First-principles data

amorphous InGaZnO4 (cooled at 270 K/ps), In atom (neighbours O at 2.05, 2.10, 2.10, 2.18 and 2.35 Å; H at 2.30 Å; nearest metal Zn at 3.15 Å; 2.3 Å from the defect) at interstitial H (charge 0; as H on metal; nearest metals Zn at 1.8 Å, Zn at 2.0 Å, In at 2.3 Å, Ga at 2.7 Å and Ga at 3.1 Å) by LAK on r2SCAN geometries (remark: a learned potential made the glass; this form is never the stable one in HSE06) => net s spin on the atom (in its PAW sphere) -0.004 electrons, net p spin on the atom (in its PAW sphere) -0.006 electrons, net d spin on the atom (in its PAW sphere) 0.001 electrons
amorphous hydrogenated silicon with 10 at.% hydrogen content (simulated as H12Si108), one CH4 molecule, at one cell's lowest site, centred 2.53 Å from the nearest atom of the undisturbed glass, closest contact H to H 2.21 Å by rev-vdW-DF2 on r2SCAN+rVV10 geometries (remark: not checked against measurements; a learned potential made the glass) => solution energy (from the free gas, negative if bound) -0.32 eV
monoclinic gallia, Co substituting for Ga, octahedral Ga site, neutral, averaged over directions by HSE06 (partly with r2SCAN force constants) + T-matrix and Boltzmann transport (remark: the same calculation in r2SCAN missed its lab check) => lattice thermal conductivity at 300 K (1e17 defects/cm³) 16.2 W/(m K), lattice thermal conductivity at 300 K (1e18 defects/cm³) 16.2 W/(m K), lattice thermal conductivity at 300 K (1e19 defects/cm³) 16.2 W/(m K), lattice thermal conductivity at 300 K (1e20 defects/cm³) 15.7 W/(m K), lattice thermal conductivity at 300 K (1e21 defects/cm³) 12.8 W/(m K)
AlMe3 adsorbed on fluorinated bixbyite Y2O3(111), with 9.3 F per nm², coverage 0.52 per nm², intact by ωB97M-V//r2SCAN+rVV10 (remark: not checked against measurements; one of several forms of this termination) => adsorption energy (against half a free Al2Me6 molecule) -1.72 eV
an isolated pair of neutral Na and Sn atoms, lowest electronic state found, spin-unrestricted by scalar-relativistic r2SCAN => expectation value of S² (0.25 Å apart) 0.75, expectation value of S² (0.3 Å apart) 0.75, expectation value of S² (0.35 Å apart) 0.75, expectation value of S² (0.4 Å apart) 0.76, expectation value of S² (0.45 Å apart) 0.76, expectation value of S² (0.5 Å apart) 0.76
P42/nmc Hf0.5Zr0.5O2 containing 6.25 cation% La, 3.12 cation% Ce and compensating vacancies on 1.56% of O sites, stress-free, one quasi-random Zr15Hf14La2CeO63 cell by r2SCAN+rVV10 => mean Bader charge of La 2.15 e, mean Bader charge of Hf 2.73 e, mean Bader charge of Zr 2.70 e, mean Bader charge of Ce 2.39 e, mean Bader charge of O -1.35 e
H3O⁺-mediated Si–N bond hydrolysis in Si(OH)3–NHBH2 (SiBN cluster model) in aqueous solution, 3 further explicit waters, etchant at 1 mol/L, associative path by r2SCAN-D4/SMD//B3LYP-D4 (remark: this method missed its lab check; probably too high, as the hydronium must stay beside the bond) => Gibbs energy of the reactant complex relative to the separated reactants (25 °C) 22.2 kJ/mol, Gibbs energy of the first transition state relative to the separated reactants (Si-O forms, 25 °C) 92.6 kJ/mol, Gibbs energy of the intermediate relative to the separated reactants (adduct, 25 °C) 69.8 kJ/mol, Gibbs energy of the second transition state relative to the separated reactants (Si-N breaks and 2 H transfers, 25 °C) 64.6 kJ/mol, Gibbs energy of the product complex relative to the separated reactants (25 °C) -7.2 kJ/mol
bare RuAl(110), O atom (bonded to C, and to Ru of the surface; one of 3 alike) of intact adsorbed tricarbonyl(2,3-dimethylbutadiene)ruthenium, coverage 1.00 per nm² by r2SCAN+rVV10 (remark: at best metastable, as a reacted form is lower) => bond length O-C 1.24 Å, bond length O-Ru (to the surface) 2.22 Å, height above the adsorbate-free surface's top heavy atom 2.2 Å
amorphous In2O3, In atom (bonded to 6 O; 3.11 Å from the defect) at interstitial H (charge -1; as H on metal; nearest metals In at 1.9 Å, In at 2.0 Å, In at 2.8 Å, In at 2.8 Å and In at 3.1 Å) by DFT (r2SCAN) (remark: such values missed their lab check, which had only other elements; a learned potential made the glass; usually not the lowest form at this charge; includes a lasting rearrangement of the glass) => quadrupole coupling C_Q of ¹¹⁵In 144 MHz, field-gradient asymmetry η 0.75
Σ7 (321)[-111] symmetric tilt grain boundary in fcc Ir by DFT (r2SCAN) => radius of the largest interstitial hole, to the nearest nucleus 2.17 Å
copper (Fm-3m, No. 225), kink in the step along [011] on the (100) surface, unreconstructed, from the vicinal (11 -2 1) surface with kinks 7.6 Å apart and terraces 9.3 Å wide, for the Cu atom with 11 neighbours within 3.03 Å by DFT (PBEsol) => outward displacement from the bulk site (normal to the vicinal surface) 0.02 Å, mean change in its bond lengths from the bulk -0.4 %, centre of its occupied d states (relative to the Fermi level) -2.83 eV
aqueous ligand exchange reaction [SiO2(OH)2]²⁻ + C2H5NO2 → [SiO(C2H3NO2)(OH)2]²⁻ + H2O, ligand, in any protonation state: acetohydroxamate by ωB97M-V/SMD//B3LYP-D4 with 12 explicit outer waters plus a DLPNO-CCSD(T) correction found without them (remark: not checked against measurements, and ωB97M-V/SMD's mean absolute error on binding constants is 1.8 log units) => log10 of the equilibrium constant at 25 °C 1.5
Mo self-diffusion along the coincidence interface of Mo(110) with Ru(0001), matched at 15:16 surface cells, rotated by 24.7°, Ru strained by 3% and 0.9% by RPBE (remark: the same calculation in r2SCAN missed its lab check; an idealized interface) => formation energy of the Mo vacancy 1.75 eV
hydroxylated α-cristobalite SiO2(101) (4.9 OH/nm², single silanols), etch step (*O)3ZrF + HCl(g) → (*O)2ZrClF···*OH (HCl adding across the Zr-O back bond; Zr in place of the reacting Si atom), 1.63 nm² cell by r2SCAN+rVV10 => highest occupied level of the slab (before the step, relative to vacuum) -8.23 eV, lowest unoccupied level of the slab (before the step, relative to vacuum) -1.77 eV, change in the cell's outward dipole (at the transition state, from the surface before the step) -0.08 e Å
SiCl2 on Si-terminated C54 TiSi2(111) with 8.8 preadsorbed Si atoms per nm², 1.36 nm² cell by rev-vdW-DF2 => net Bader charge on the adsorbate -0.08 e, work function change on adsorption 0.01 eV, highest harmonic wavenumber of the adsorbate 536 cm-1
clean Ta(110) single-crystal surface, ordered monolayer of the phosphonic acid C10H6F17O3P (R-PO(OH)2 → RPO3H* + ½ H2, R = 1H,1H,2H,2H-perfluorodecyl) by rev-vdW-DF2 (remark: this kind of calculation missed its lab check) => packing density with the lowest energy per molecule (out of 2.61, 3.26 and 3.72) 2.61 molecules/nm²